Calculated properties

At the PBEsol on r2SCAN geometries level, W hopping between interstitial positions in tetragonal TiAlN2 (I41/amd, no. 141) (ordered alloy) (remark: not checked against measurements) shows a migration barrier E_m (∥ [100]) of 2.30 eV, an E_sol of W at the highest saddle point (μ_W = E_bulk) of 12.37 eV, an energy of the true interstitial relative to the lowest-energy configuration, in which it occupies a host site of 1.86 eV and an activation energy for migration as a true interstitial, with no stop on a host atom's site of 1.25 eV.

At the HSE06 level, Ar hopping between interstitial positions in zinc-blende SiGe (F-43m, no. 216) (an ordered alloy, path: the lowest for long-range travel, charge 0) (remark: not checked against measurements) shows a migration energy of 1.45 eV, an activation volume for migration (positive when the barrier increases with pressure) of 1.8 Å^3, a ∂E_m/∂ε_biax in the (001) plane, tensile strain positive of -12 meV/%, a lowest (signed) strain coefficient of the migration energy among orientations, under uniaxial tension along [110] of -79 meV/% and a max. dE_m/dε over orientations (uniaxial stress ∥ [110], tensile ε > 0) of 67 meV/%.

At the RPBE on r2SCAN geometries level, Mo hopping between interstitial positions in hexagonal NbN (P-6m2, no. 187) (remark: not checked against measurements) shows a migration barrier E_m (∥ [001]) of 1.80 eV, a migration barrier in all three dimensions of 2.08 eV and an E_sol of Mo at the highest saddle point (μ_Mo = E_bulk) of 12.85 eV.

At the HSE06 level, Ge migration by the interstitial mechanism in α-Al2O3 (R-3c) (path: the lowest for long-range travel, charge +4) (remark: not checked against measurements) shows a migration energy of 3.56 eV.

At the HSE06 level, F hopping between interstitial positions in zircon-type ZrSiO4 (path: the lowest for long-range travel along one line, charge -1) (remark: not checked against measurements) shows a migration energy of 0.06 eV.

At the r²SCAN level, the Ca adatom on Al-terminated I4/mmm Al4Ca(112) (ideal cut, lowest-energy termination) (remark: this method missed its lab check on pure metals' adatoms) shows an energy barrier to migration parallel to [-110] of 0.70 eV, an activation energy for diffusion along [-110] (formation + migration), stoichiometric crystal at 300 °C of 1.68 eV, a hopping barrier across [-110] of 1.33 eV and a total activation energy of diffusion (E_form + E_mig), direction perpendicular to [-110], stoichiometric crystal at 300 °C of 2.31 eV.

At the r²SCAN level, vacancy-mediated migration of Si in cubic HfN (Fm-3m, no. 225) (occupying the N lattice site, associated with a missing N atom) (remark: not checked against measurements; activation energies built on it missed their lab check) shows a migration barrier in all three dimensions of 3.50 eV and a highest saddle-point energy for solute jumps, relative to the most stable solute–vacancy pair of 3.50 eV.

At the RPBE on r2SCAN geometries level, Ru migration by the interstitial mechanism in Nb2N (P-31m) (remark: not checked against measurements; a lower, disordered structure isn't counted) shows a migration barrier within the (001) plane of 0.48 eV, a migration barrier in all three dimensions of 1.27 eV and an E_sol of Ru at the highest saddle point (μ_Ru = E_bulk) of 6.26 eV.

At the RPBE level, the Si adatom on Pd-terminated Fe2P-type Pd2Si(10-11) (ideal cut, lowest-energy termination) (remark: the same calculation in r2SCAN missed its lab check on pure metals' adatoms; the crystal distorts easily, so it may depend on the cell; the path runs obliquely to this direction) shows an energy barrier to migration parallel to [010] of 0.61 eV, an activation energy for diffusion along [010] (formation + migration), stoichiometric crystal at 300 °C of 1.40 eV, a hopping barrier across [010] of 0.61 eV and a total activation energy of diffusion (E_form + E_mig), direction perpendicular to [010], stoichiometric crystal at 300 °C of 1.40 eV.

At the PBEsol level, Mg hopping between interstitial positions in monoclinic InGaZnO4 (P2/m, no. 10) (with its cations ordered, path: the lowest for long-range travel along one line, charge +2) (remark: not checked against measurements) shows a migration energy of 0.98 eV, an activation volume for migration (positive when the barrier increases with pressure) of -1.2 Å^3, a ∂E_m/∂ε_biax in the (001) plane, tensile strain positive of -55 meV/% and a dE_m/dε (uniaxial stress ∥ [100], tensile ε > 0) of -48 meV/%.

According to RPBE, diffusion of the interstitial H along the Σ5 (310)[001] symmetric tilt grain boundary in CsCl-type NiAl (remark: not checked against measurements) has a [001] migration barrier of 0.23 eV, a [1-30] migration barrier of 0.94 eV, a lowest-direction migration energy relative to bulk of -0.26 eV and a migration barrier in the easiest direction minus the bulk's, plus the segregation energy of -0.96 eV.

At the PBEsol level, P migration by the interstitial mechanism in beta-Si3N4 (P63/m) (path: the lowest for long-range travel along one line, charge -1) (remark: not checked against measurements) shows a migration energy of 0.59 eV, an activation volume for migration (positive when the barrier increases with pressure) of -1.8 Å^3, a ∂E_m/∂ε_biax in the (001) plane, tensile strain positive of 56 meV/%, a lowest (signed) strain coefficient of the migration energy among orientations, under uniaxial tension along [100] of -54 meV/% and a max. dE_m/dε over orientations (uniaxial stress ∥ [100], tensile ε > 0) of 105 meV/%.

At the RPBE level, Ni–Si vacancy pair in orthorhombic Ni2Si (Pnma, no. 62) (remark: the same calculation in r2SCAN missed its lab check on diffusion in compounds; a lower path may exist) shows a migration barrier along c of 0.91 eV, an E_a of diffusion along [001], formation energy included, stoichiometric material at 300 °C of 2.50 eV and a migration barrier along the c axis relative to the lowest metastable state on the path of 0.85 eV.

At the r²SCAN level, Li hopping between interstitial positions in cubic CaF2 (Fm-3m, no. 225) (path: the lowest for long-range travel, charge +1) (remark: not checked against measurements) shows a migration energy of 1.23 eV, an activation volume for migration (positive when the barrier increases with pressure) of 9.8 Å^3, a rate of change of the diffusion barrier with equibiaxial tensile strain in the (001) plane, lowest value over orientations of -82 meV/%, a maximum ∂E_m/∂ε_biax over orientations, (001) plane, tensile strain positive of -78 meV/%, a lowest (signed) strain coefficient of the migration energy among orientations, under uniaxial tension along [110] of -66 meV/% and a max. dE_m/dε over orientations (uniaxial stress ∥ [110], tensile ε > 0) of 25 meV/%.

According to r²SCAN, diffusion of the Si vacancy along the Σ11 (113)[1-10] symmetric tilt grain boundary in fluorite NiSi2 (remark: not checked against measurements) has a [1-10] migration barrier of 0.62 eV, a [33-2] migration barrier of 2.05 eV, a lowest-direction migration energy relative to bulk of -0.76 eV and a migration barrier in the easiest direction minus the bulk's, plus the segregation energy of -1.08 eV.

According to r²SCAN, substitutional Os on the Al sublattice paired with a single Al vacancy in cubic OsAl (Pm-3m, no. 221) (remark: this method missed its lab check on diffusion in compounds; its lowest form is Os vacancy plus 2 × Os on Al's site; a lower path may exist; uses lower magnetic states in which it wasn't relaxed) has a migration energy of 3.25 eV, an activation energy for diffusion (formation + migration), stoichiometric crystal at 300 °C of 5.61 eV and an activated-state energy for the defect jump, measured from the unreconstructed structure of 1.44 eV.

At the RPBE level, Ga migration by the vacancy mechanism in α-Ti (P63/mmc) (path: the lowest for long-range travel within one plane, on Ti's site, paired with a vacancy of Ti) shows a migration energy of 0.72 eV.

According to RPBE, substitutional Mo on the Al sublattice paired with a single Al vacancy in rhombohedral Al5Mo (R-3c, no. 167) (remark: the same calculation in r2SCAN missed its lab check on diffusion in compounds) has a migration barrier in the basal plane of 1.54 eV, a Q⊥c (formation plus migration), stoichiometric crystal at 300 °C of 4.49 eV, a migration energy in the basal plane, referenced to the lowest-energy metastable state on the migration path of 1.18 eV, a migration barrier along c of 2.04 eV, an E_a of diffusion along [001], formation energy included, stoichiometric material at 300 °C of 4.99 eV and a migration barrier along the c axis relative to the lowest metastable state on the path of 1.71 eV.

At the RPBE on r2SCAN geometries level, Pt migration by the vacancy mechanism in Ti2N (P42/mnm) (on Ti's site, paired with a vacancy of Ti) (remark: not checked against measurements; activation energies built on it missed their lab check) shows a migration barrier within the (001) plane of 2.06 eV, an upper bound on the barrier to 3D long-range migration, E_m of 2.09 eV and a highest saddle-point energy for solute jumps, relative to the most stable solute–vacancy pair of 0.85 eV.

According to r²SCAN, vacancy-mediated migration of Zn in cubic ZrN (Fm-3m, no. 225) (occupying the N lattice site, associated with a missing N atom) (remark: not checked against measurements; activation energies built on it missed their lab check) has a migration barrier in all three dimensions of 3.13 eV and a highest saddle-point energy for solute jumps, relative to the most stable solute–vacancy pair of 3.09 eV.

At the RPBE level, the Pt–vacancy pair moving on the Rh sublattice in cubic Rh (Fm-3m, no. 225) (path: the lowest for long-range travel) shows a migration energy of 1.75 eV.

According to HSE06, K hopping between interstitial positions in β-Ga2O3 (path: the lowest for long-range travel along one line, charge +1) (remark: not checked against measurements) has a migration energy of 0.39 eV.

According to r²SCAN, Ti migration by the vacancy mechanism in NiSi (Pnma) (on Ni's site, paired with a vacancy of Ni, axes b < a < c) (remark: not checked against measurements; an upper bound; activation energies built on it missed their lab check) has a migration barrier E_m (∥ [010]) of 2.13 eV, an upper bound on the barrier to 3D long-range migration, E_m of 2.70 eV and a highest saddle-point energy for solute jumps, relative to the most stable solute–vacancy pair of 0.88 eV.

At the RPBE level, the Li atom adsorbed on the Al/Li-terminated (111) surface of L1_2 Al3Li (surface atoms displaced to the lowest-energy structure found in the as-cut cell) (remark: the same calculation in r2SCAN missed its lab check on pure metals' adatoms; this form of the face wouldn't be stable in equilibrium) shows an energy barrier to migration parallel to [10-1] of 0.29 eV, an activation energy for diffusion along [10-1] (formation + migration), stoichiometric crystal at 300 °C of 0.48 eV, a hopping barrier across [10-1] of 0.29 eV and a total activation energy of diffusion (E_form + E_mig), direction perpendicular to [10-1], stoichiometric crystal at 300 °C of 0.48 eV.

According to rev-vdW-DF2, diffusion of the Co self-interstitial in bulk B20 CoSi (remark: the same calculation in r2SCAN missed its lab check; not relaxed in its magnetic state) has an E_m of 1.22 eV.

According to PBEsol on r2SCAN geometries, vacancy-mediated migration of Co in trigonal V2N (P-31m, no. 162) (occupying the V lattice site, associated with a missing V atom) (remark: not checked against measurements; a lower path may be missing; activation energies built on it missed their lab check) has a migration barrier within the (001) plane of 2.76 eV, an upper bound on the barrier to 3D long-range migration, E_m of 2.83 eV and a highest saddle-point energy for solute jumps, relative to the most stable solute–vacancy pair of 2.32 eV.

At the RPBE level, the Zn–vacancy pair moving on the Ru sublattice in hcp Ru (P63/mmc, no. 194) (path: the lowest for long-range travel) shows a migration energy of 2.00 eV.

At the PBEsol level, Ru–Al vacancy pair in tetragonal Ru2Al3 (I4/mmm, no. 139) (remark: the same calculation in r2SCAN missed its lab check on diffusion in compounds; a lower path may exist; uses lower magnetic states in which it wasn't relaxed) shows a migration barrier along c of 2.35 eV and an E_a of diffusion along [001], formation energy included, stoichiometric material at 300 °C of 5.93 eV.

At the RPBE level, the Hf adatom on CrB-structured HfAl(111) with mixed Al–Hf termination (ideal bulk truncation, energetically most favorable termination) (remark: the same calculation in r2SCAN missed its lab check on pure metals' adatoms; its lowest form is Hf on Al's site plus Al adatom; a lower path may exist; uses lower magnetic states in which it wasn't relaxed) shows a hopping barrier across [10-1] of 1.56 eV, a total activation energy of diffusion (E_form + E_mig), direction perpendicular to [10-1], stoichiometric crystal at 300 °C of 2.65 eV, a migration energy barrier E_m across [10-1] with respect to the path's lowest metastable configuration of 1.35 eV and an energy of the saddle point for diffusion perpendicular to [10-1] with respect to the unreconstructed defect of 1.35 eV.

According to RPBE on r2SCAN geometries, vacancy-mediated Al self-diffusion in tetragonal CuAl2 (I4/mcm, no. 140) (matrix self-diffusion) (remark: not checked against measurements; activation energies built on it missed their lab check) has a migration barrier within the (110) plane of 0.53 eV and an upper bound on the barrier to 3D long-range migration, E_m of 0.90 eV.

At the optB86b-vdW on r2SCAN geometries level, Si migration by the vacancy mechanism in Re (P63/mmc) (on Re's site, paired with a vacancy of Re) (remark: not checked against measurements) shows a migration barrier in all three dimensions of 1.52 eV, a highest saddle-point energy for solute jumps, relative to the most stable solute–vacancy pair of 0.87 eV and an E_b(solute–vacancy), with E_b > 0 for attraction of 0.32 eV.

At the r²SCAN level, a lone iridium atom adsorbed on the (331) plane of its own fcc crystal (Ir) (bulk-truncated surface) (remark: this method missed its lab check; may include the magnetism of the slab's underside; uses lower magnetic states in which it wasn't relaxed) shows an energy barrier to migration parallel to [-110] of 1.13 eV, a diffusion activation energy (formation + migration) along [-110] of 1.95 eV, a hopping barrier across [-110] of 1.57 eV and a sum of the formation and migration energies for diffusion across [-110] of 2.38 eV.